Q: What does DFT-PBEsol give for WMoRu6 (space group P-6m2) (+3% biaxial strain in the (0001) plane)?
A: The lattice parameter a is 5.602 Å, the length of lattice vector c is 4.232 Å, the crystallographic density Dx is 12.79 g/cm3, the mean nearest-neighbour (NN) spacing is 2.659 Å, the distance from tungsten to the closest atom in its first coordination shell is 2.661 Å and the maximum first-shell W–neighbour separation r_max is 2.801 Å.

Q: What does AM05 give for PbSnPBi (space group R3m)?
A: The DOS within ~0.2 eV of EF is 0.382 states/eV per atom and the Fermi velocity averaged over the Fermi surface is 7.168 10⁵ m/s.

Q: What does DFT-PBEsol give for TiSi2O6 (space group C2) (+2% biaxial strain in the (100) plane)?
A: The cell volume per atom is 15.3 Å³/atom.

Q: What does RPBE give for an ultrathin sheet of GeBiSbTe4 (remark: doubtful)?
A: The electron affinity (EA) is 4.87 eV.

Task: estimate the DFT-r2SCAN result for AgIn (space group C2/m) (+3% biaxial strain in the (001) plane).
Answer: cell volume per atom 21.8 Å³/atom

Q: What does DFT-PBE give for MoCrSb4 (space group P2) (-3% biaxial strain in the (010) plane)?
A: The maximum first-shell Cr–neighbour separation r_max is 2.683 Å and the ε⊥ (normal to the (010) plane) is 2.637 %.

Q: What does LAK give for strontium tin oxide (space group Imma) (-4.5% biaxial strain in the (001) plane)?
A: The calculated Eg is 3.35 eV.
Experimentally, unstrained SrSnO3 (perovskite, Pnma) has an optical gap of 4.06 eV.

Q: What does DFT-PBE give for B2 HfCo (space group Pm-3m)?
A: The Fermi velocity averaged over the Fermi surface is 4.211 10⁵ m/s and the largest single-site spin moment (m_max) is 1.057 μB.

Task: estimate the DFT-PBE result for Mg4SSe2Te (space group Pm).
Answer: conduction-band effective mass 0.21 m₀

Task: estimate the MACE-MPA-0 (machine-learned potential) result for niobium monoarsenide (space group I4_1md).
Answer: elastic stiffness constant C44 93.51 GPa

Q: What does rSCAN give for TiNbN2 (space group C2/m) (-0.75% uniaxial strain along [010])?
A: The DOS within ~0.2 eV of EF is 0.413 states/eV per atom, the strain energy per atom is 0.789 meV/atom and the uniaxial stress σ (positive in tension) is -2.809 GPa.

Task: estimate the PET-OMAD-S (machine-learned potential) result for In2Al4N5As (space group P3m1) (remark: doubtful: it includes the strain energy of another functional's geometry).
Answer: enthalpy of formation -0.80 eV per atom

Task: estimate the SevenNet-l3i5 (machine-learned potential) result for Li2TaNbSe6 (space group R3).
Answer: compression modulus 38 GPa

Q: What does DFT-PBE give for KCoO2 (space group I-4) (-1.5% biaxial strain in the (001) plane)?
A: The largest single-site spin moment (m_max) is 2.178 μB, the strain energy per atom is 1.446 meV/atom and the avg. in-plane stress (+ = tension) is -0.958 GPa.

Task: estimate the PET-MAD-S 1.6 (machine-learned potential) result for B2 MgSc (space group Pm-3m) (-1.6% uniaxial strain along [110]).
Answer: cell volume per atom 23.2 Å³/atom

Task: estimate the optB88-vdW result for TiF2Br2 (space group Cmmm) (-0.8% biaxial strain in the (010) plane).
Answer: cell volume per atom 24.0 Å³/atom

Q: What does PBE+D3 give for rock-salt lutetium monosulfide?
A: The compression modulus is 109 GPa.

Q: What does PBE+D3(BJ) give for In2GaAlS6 (space group Cm) (remark: doubtful)?
A: The mh* (harmonic average over directions) is 0.705 m₀.

Q: What does DFT (LDA) give for WMoSe2Te2 (space group P-6m2) (-2.4% biaxial strain in the (0001) plane)?
A: The conduction-band effective mass is 0.36 m₀.

Q: What does DFT-PBE give for Mg2SSe (space group P3m1) (remark: doubtful: it includes the strain energy of another functional's geometry)?
A: The enthalpy of formation is -1.34 eV per atom.

Task: estimate the DFT (LDA) result for Cd2PI (space group R3m) (-1.5% biaxial strain in the (0001) plane) (remark: doubtful: the gap is so narrow that the bands may be crossed or inverted).
Answer: calculated min. direct gap 0.018 eV

Task: estimate the DFT-PBEsol result for hafnium dioxide (space group P2_1/c) (on the lattice of TiO2) (remark: without LO-TO splitting).
Answer: highest Γ-point phonon frequency 861 cm-1
Experiment gives unstrained HfO2 (monoclinic, P21/c) a highest zone-centre phonon of 774 cm⁻¹ (highest Raman-active mode, Raman spectroscopy).

Task: estimate the DFT-PBEsol result for an ultrathin sheet of Sn3PbO4 (+1.6% uniaxial strain in its plane, at right angles to a shortest lattice vector, other dimensions held) (remark: doubtful).
Answer: electron affinity (EA) 2.78 eV

Task: estimate the PET-MAD-S 1.6 (machine-learned potential) result for Pb3Sn2ZnS6 (space group P4mm).
Answer: enthalpy of formation -0.56 eV per atom